DD-r2SCAN gives a S-for-O substitution (S_{O}) in baddeleyite-type hafnium oxide (O site with 3 Hf ligands, mean bond length 2.08 Å, net spin moment 0 μB when the charge is +4 and 1 μB when it is +3, metastable geometry at charge +3) (remark: it has rearranged away from the named sites; the same atoms are lower as another defect; one charge is never the lowest (negative U)) a mass-weighted displacement ΔQ between charge states +4 and +3 of 5.48 amu^½ Å and a largest atom displacement on changing charge state, +4/+3 of 0.59 Å.
scalar-relativistic r2SCAN gives the isolated neutral Ni–Cs diatomic system (lowest state identified, atoms colliding head-on, vs. initial relative kinetic energy) (remark: not checked against measurements) a r_min(E = 1 eV) of 1.859 Å, a r_min(E = 3 eV) of 1.742 Å, a r_min(E = 10 eV) of 1.555 Å, a r_min(E = 30 eV) of 1.341 Å, a r_min(E = 100 eV) of 1.087 Å and a r_min(E = 300 eV) of 0.867 Å.
ωB97X-D3(BJ) gives gaseous Sn(OtBu)2 (name: bis(tert-butoxo)tin) a Hirshfeld charge on Sn of 0.47 e, a least positive Hirshfeld charge on one tert-butoxo ligand of -0.26 e and a most positive Hirshfeld charge on one tert-butoxo ligand of -0.21 e.
B2GP-PLYP-D3(BJ)//ωB97X-D3(BJ) gives the NH + Cl channel of gas-phase NHCl dissociation (remark: not checked against measurements) a bond dissociation energy at 0 K of 2.52 eV.
r2SCAN+rVV10 gives the reaction SiHCl3(g) → SiCl3* + H* (dissociative adsorption) at the two atoms of one dimer (bare Si and bare Si) on H-terminated Si(001)-(2×1) except at the reaction site (slab model with a 2.36 nm² lateral cell) a d(Si–Si) at the TS (bond formed) of 3.07 Å, a R(H-Si) in the transition-state geometry, new bond of 1.70 Å, a TS bond length of the Si–H bond that is cleaved of 1.58 Å and a lower bound on ν_imag at the transition state of 120 cm⁻¹.
LAK on r2SCAN geometries predicts that an In atom (bonded to 5 O; 3.12 Å from the defect) at interstitial H (charge +1; as a hydroxyl; nearest metals In at 2.6 Å, In at 2.6 Å, Ga at 2.7 Å, In at 3.1 Å and Zn at 3.2 Å) in amorphous In-Ga-Zn oxide (In:Ga:Zn = 10:1:1) (remark: such values missed their lab check, which had only other elements; a learned potential made the glass) has a ¹¹⁵In quadrupolar coupling constant C_Q of 114 MHz.
DD-RSH-CAM predicts that Na on Ta's site in B-Ta2O5 (space group C2/c) (remark: this charge state isn't settled) has a nearest-neighbor Na-O distance (charge state +4) of 2.15 Å, a displacement of Na from the lattice site in charge state +4 of 0.82 Å, a nearest-neighbor Na-O distance (charge state +2) of 2.05 Å, a displacement of Na from the lattice site in charge state +2 of 0.37 Å, a nearest-neighbor Na-O distance (charge state 0) of 2.14 Å and a displacement of Na from the lattice site in charge state 0 of 0.14 Å.
r2SCAN+rVV10//rev-vdW-DF2 predicts that the reaction Ru(C6H6)(chd)* → Ru(cyclo[CH2CHCHCHCHCH])(C6H6)* + H* on Al-terminated RuAl(100) (chd: 1,3-cyclohexadiene) (remark: the same calculation in rev-vdW-DF2 missed its lab check; the barrier may be too low, as DFT didn't follow the whole path) has an activation barrier relative to the adsorbed reactant of 0.98 eV and an energy of the activated complex relative to the reactant in the gas phase of 0.30 eV.
HISS gives H_i near the a-HfO₂/a-Al₂O₃ interface (host a-Al₂O₃, depth from interface 2: 1.9 Å, bonded neighbors: 1 O at q = +1, 2 Hf at q = -1) (remark: one site in one model; a metastable level in HSE06; the H stays a proton, with its electrons on the stack's own atoms; the same calculation in HSE06 missed its lab check) a (+1/0) charge transition level above the VBM of amorphous HfO₂ of 5.14 eV.
one-shot HSE06 on r2SCAN+rVV10 orbitals and geometries predicts that an isolated SnO₂(110) slab of 5 cation planes built from the α-PbO₂-like Pbcn phase (Miller indices referred to a 4.7 × 5.7 × 5.2 Å cell, clean surface) (remark: not checked against measurements; a one-shot gap may be too wide; the k-mesh can miss a band edge) has an electron affinity averaged over both surfaces of 5.54 eV and a theoretical electronic band gap (counting any surface states) of 2.77 eV.
HSE06 predicts that O_i near the a-SiO₂/a-InGaZnO₄ interface (0.4 Å into the amorphous InGaZnO4 from interface 2, bonded to 1 O + 1 Si at charge +1, bonded to 1 Si + 1 Zn at charge -2) (remark: one site in one model) has a total spin magnetic moment (q = +1) of 1 Bohr magnetons, a shortest interatomic distance from the O atom to a bonded neighbor, O, charge state +1 of 1.311 Å, an IAO partial charge on O (charge state +1) of -0.24 e and a peak single-atom spin from Hirshfeld population analysis, on O, in the +1 charge state of 0.55 Bohr magnetons.
harmonic transition-state theory on optB88-vdW//rev-vdW-DF2 predicts that the reaction Co(Cp)* → Co(cyclo[CCHCHCHCH])* + H* on Co/Si-terminated CoSi(100) precovered with 13.7 Si per nm² (slab area 1.17 × 10⁻¹⁴ cm² per cell) (remark: the same calculation in rev-vdW-DF2 missed its lab check on clean surfaces' barriers; the surface itself rearranges; the layer rearranges into a higher form than its reference, and a lower one may exist) has a log10(kf/s⁻¹) at 200 °C of -6.3, a log10(kf/s⁻¹) at 300 °C of -3.0 and a log10(kf/s⁻¹) at 400 °C of -0.7.
r2SCAN+rVV10 predicts that the band of the symmetric Hf-O stretch of O bonded to two Hf (mixed with the skeletal bend at Hf bonded to three Cl and two O; one mode per cell) at the reacting site after the step Hf-O-H* + HfCl4 → Hf-O-HfCl3* + HCl (earlier: HfCl4 binds at O-H and loses Cl as HCl, then H2O replaces the grafted group's Cl with OH, releasing HCl (three times)) on SiO₂(101) (α-cristobalite, 4.9 single silanols/nm²) (computational cell 1.6 nm² in area) (remark: not checked against measurements; the product may have lower forms; less sure, as it couples to atoms that were held) has an infrared band strength per cell for out-of-plane polarisation of 13 km/mol.
rev-vdW-DF2 predicts that a HCO surface species on ScSi(010) with Sc and Si in the topmost layer (axis lengths c < a < b) (remark: the program warned about an electronic state) has a total net Bader charge summed over the adsorbate atoms of -1.88 e, a ΔΦ upon adsorption (1 adsorbate per 1.16 nm²) of 0.18 eV and a harmonic ν_max of the adsorbate of 2840 cm⁻¹.
ωB97M-V/SMD//B3LYP-D4 with no outer waters predicts that the aqueous conversion of [RuOF4(H2O)] (octahedral, triplet) to [RuOF4] (square pyramidal, singlet) (reaction balanced with liquid water) (remark: not checked against measurements) has a standard ΔG at 25 °C of -0.6 kJ/mol.
HSE06 gives a Si dangling bond (backed by three Si, a centre of the Pb family) near the interface of SiO₂/Si(110) interface (model 2) (2.2 Å from interface 2 on the Si side) (remark: one site in one model) a total spin magnetic moment (q = +1) of 0.00 Bohr magnetons, a shortest interatomic distance from the Si atom to a bonded neighbor, Si, charge state +1 of 2.224 Å and an IAO partial charge on Si (charge state +1) of 0.23 e.